DFT results

With PBEsol on r²SCAN+rVV10 geometries, we obtain for a short-circuited TaN(111)/Hf$_{0.5}$Zr$_{0.5}$O$_2$(001)/TaN(111) capacitor with a polar Pca2_1 film and Ta-terminated electrodes (8 cation planes thick, ordered alloy, rock-salt TaN strained to fit the film, abrupt single-domain model, polarization counted from cubic fluorite, with 1/2 O added and 1/2 H added for each outermost cation at its top interface, polarized away from the top interface) (remark: not checked against measurements; an electrode reconstructed; a band edge may be pinned at the Fermi level; an electrode reconstructed in the reference capacitor) a top-interface CBO shift from the stoichiometric-interface value of -0.63 eV.
With RPBE on r²SCAN+rVV10 geometries, we obtain for a short-circuited TiN(111)/Hf$_{0.5}$Zr$_{0.5}$O$_2$(001)/TiN(111) capacitor with a polar Pca2_1 film and Ti-terminated electrodes (8 cation planes thick, ordered alloy, rock-salt TiN strained to fit the film, single domain, polarization counted from cubic fluorite, with Ga in place of all the outermost cations and 1/2 O removed for each outermost cation at its top interface, polarized toward the top interface) (remark: not checked against measurements; an interface reacted; the reference film became distorted at an interface) a top-interface CBO shift from the stoichiometric-interface value of 1.13 eV.
With RPBE on r²SCAN+rVV10 geometries, we obtain for (001)-oriented polar orthorhombic Hf$_{0.5}$Zr$_{0.5}$O$_2$ (space group Pca2_1) between short-circuited (110)-oriented molybdenum electrodes (8 cation planes thick, ordered alloy, bcc Mo strained to fit the film, abrupt single-domain model, polarization counted from cubic fluorite, with Nb in place of all the outermost cations and 1/2 O added for each outermost cation at its top interface, polarized toward the top interface) (remark: not checked against measurements) a top-interface CBO shift from the stoichiometric-interface value of 0.25 eV.
Calculations on (001)-oriented polar orthorhombic HfO$_2$ (space group Pca2_1) between short-circuited (110)-oriented tungsten electrodes (8 cation planes thick, bcc W strained to fit the film, abrupt single-domain model, polarization counted from cubic fluorite, with 1/2 O removed for each outermost cation at its top interface, polarized toward the top interface) with PBEsol on r²SCAN+rVV10 geometries (remark: not checked against measurements) yield a top-interface CBO shift from the stoichiometric-interface value of -0.79 eV.